CuRb2F4 [#14] by r²SCAN+rVV10 → formation energy from the elements -2.5 eV/atom
Tc2CaSrO6 [#31] by r2SCAN meta-GGA → formation energy from the elements -2.4 eV/atom
RaPt [P63/mmc] by r2SCAN meta-GGA → formation energy from the elements -0.8 eV/atom
CuBeAs [F-43m] by r²SCAN+rVV10 → formation energy from the elements 0.0 eV/atom
Li3ScBi2 [P-3m1] by r2SCAN meta-GGA → formation energy from the elements -0.7 eV/atom
RbMnSb [P4/nmm] by r²SCAN+rVV10 → formation energy from the elements -0.5 eV/atom
Cs4ICl3 [#123] by r²SCAN+rVV10 → formation energy from the elements -2.2 eV/atom
ThNa2TeO6 [#4] by r2SCAN meta-GGA → formation energy from the elements -2.3 eV/atom
BiNiHf [#51] by r2SCAN meta-GGA → formation energy from the elements -0.4 eV/atom
Al2YLi [#63] by GGA-PBE → formation energy from the elements -0.3 eV/atom
BiPbO2F [#129] by optB86b-vdW → formation energy from the elements -1.5 eV/atom
beta-SrNH by r2SCAN meta-GGA → formation energy from the elements -0.8 eV/atom